First-principles data

LDA run on tetragonal CuAgScY [P4mm, No. 99] finished: DOS within ~0.4 eV of EF = 0.868 states/eV per atom
SOGGA11 run on orthorhombic BiBa4TeO [Cmcm, No. 63], V_Ba^0 (13-fold site), 28-atom host supercell finished: DOS within ~0.4 eV of EF = 0.429 states/eV per atom
r²SCAN run on orthorhombic Al4CuRh3 [Pmmm, No. 47], Ni_Cu, on 1 of 4 sublattice sites finished: DOS within ~0.4 eV of EF = 0.367 states/eV per atom
GGA-PBEsol run on tetragonal ZnAuYLa [P4mm, No. 99], Au_i^0, 32-atom host supercell finished: DOS within ~0.4 eV of EF = 0.813 states/eV per atom